Simulation summary

Y₃MgCu₂ intermetallic (P4/mmm) by DFT (r2SCAN) → nearest neighbours (Y–Cu) 2.95 Å, nearest neighbours (Y–Mg) 3.39 Å
Mg2TiRh5B2 (P4/mbm) by DFT (r2SCAN) → nearest neighbours (Rh–B) 2.16 Å, nearest neighbours (Ti–Rh) 2.59 Å, nearest neighbours (Mg–B) 2.66 Å
Nb₃W(PO₄)₆ (R3) by r2SCAN+U → nearest neighbours (P–O) 1.49 Å, nearest neighbours (Nb–O) 1.94 Å, nearest neighbours (W–O) 2.09 Å
nickel silver antimonide (Ni₁₂AgSb₃) (P4/mmm) by DFT (r2SCAN) → nearest neighbours (Ni–Ni) 2.56 Å, nearest neighbours (Ni–Sb) 2.56 Å, nearest neighbours (Ni–Ag) 2.59 Å
CmI₂Cl (C2/m) by r2SCAN+rVV10 → nearest neighbours (Cm–Cl) 2.71 Å, nearest neighbours (Cm–I) 3.08 Å
rubidium thallium manganese chloride (RbTlMnCl₄) (P2₁/m) by r2SCAN+U+rVV10 → nearest neighbours (Mn–Cl) 2.33 Å, nearest neighbours (Tl–Cl) 3.12 Å, nearest neighbours (Rb–Cl) 3.21 Å
Ca2Ni4GeSi (P-3m1) by DFT (r2SCAN) → nearest neighbours (Ni–Si) 2.34 Å, nearest neighbours (Ni–Ge) 2.35 Å, nearest neighbours (Ca–Ni) 2.80 Å
barium silver gold fluoride (BaAgAuF₆) (C2) by DFT (r2SCAN) → nearest neighbours (Au–F) 1.93 Å, nearest neighbours (Ag–F) 2.15 Å, nearest neighbours (Ba–F) 2.69 Å
Zr3IrAl3Si2 (P-62m) by DFT (r2SCAN) → nearest neighbours (Ir–Al) 2.55 Å, nearest neighbours (Al–Si) 2.58 Å, nearest neighbours (Zr–Si) 2.81 Å
Rb2TiBr5Cl (I4mm) by r2SCAN+rVV10 → nearest neighbours (Ti–Cl) 2.33 Å, nearest neighbours (Ti–Br) 2.51 Å, nearest neighbours (Rb–Br) 3.64 Å
KGeNbO5 (C2/c) by DFT (r2SCAN) → nearest neighbours (Ge–O) 1.76 Å, nearest neighbours (Nb–O) 1.94 Å, nearest neighbours (K–O) 2.54 Å
MnOF2 (P21/c) by r2SCAN+U → nearest neighbours (O–O) 1.25 Å, nearest neighbours (Mn–F) 1.99 Å